| formula | system | functional | remark | result |
|---|---|---|---|---|
| (111) face of bare silver | ordered monolayer of the phosphonic acid C7H9O3P (R-PO(OH)2 → RPO3H* + ½ H2, R = benzyl), 3.97 molecules/nm², 2 per cell | rev-vdW-DF2 | - | mean number of bonds to the surface 3 per molecule; mean bond length from the molecule's O to the surface's Ag 2.40 Å |
| bare rutile TiO₂(110) | ordered monolayer of the thiol C12H10S (R-SH → RS* + H*, R = biphenyl-4-yl, H* on a surface anion), 3.49 molecules/nm², 2 per cell | rev-vdW-DF2 | sensitive to the slab's thickness | mean number of bonds to the surface 1 per molecule; mean bond length from the molecule's S to the surface's Ti 2.44 Å |